Calculated properties

Crystal & Symmetry & Case & Theory & Mean atomic volume [Å3/atom] \\
\hline
NaLiNb$_{2}$O$_{6}$ & R3, rhombohedral & pressure: 6 GPa & MACE-MPA-0 (machine-learned potential) & 11 \\
ordered W$_{0.5}$Mo$_{0.5}$N & Pmm2, orthorhombic & - & r²SCAN & 10 \\
ordered Mo$_{0.75}$W$_{0.25}$S$_{2}$ & Imm2, orthorhombic & [100] axis strained uniaxially by +1% & PET-OMat-S+D3(BJ) (machine-learned potential) & 18 \\
Tl$_{2}$AgAsI$_{6}$ & Fm$\bar{3}$m, cubic & pressure: 2 GPa & PBE & 37 \\